Formula, Case, Theory, Remark, Activation barrier (from the adsorbed state) [eV], Transition-state energy (relative to the separated reactants) [eV], Reverse barrier (from the adsorbed products) [eV], "Overall barrier (largest rise from any state to a later one, desorption included) [eV]"
α-cristobalite SiO2(101) with 4.9 single silanols per nm², "reaction O-H* + SiH3Me → O-SiH2Me* + H2 (first ligand exchange), 1.63 nm² cell", rev-vdW-DF2//r²SCAN+rVV10, r2SCAN+rVV10 missed its lab check on barriers, 1.59, 1.29, 2.24, 1.59